DFT results

Task: estimate the r2SCAN result for MoP in #187 (face: (0 0 1)).
Answer: area-weighted mean surface energy from the Wulff construction 2.20 J m⁻², flatness of the equilibrium crystal habit 1.02, crystal elongation from the Wulff construction 1, degree of sphericity of the equilibrium crystal habit 0.95, energy of formation of a 5 nm nanocrystal -0.460 eV atom⁻¹ and proportion of the equilibrium crystal habit covered by {0001} faces 3 %